DFT results

When gaseous IrCp(CO)(PH3)⁻ (doublet, anion of: carbonyl(cyclopentadienyl)(phosphine)iridium) is calculated with ωB97X-D3(BJ) (remark: the ion is at best metastable), the zero-point energy is 3.199 eV.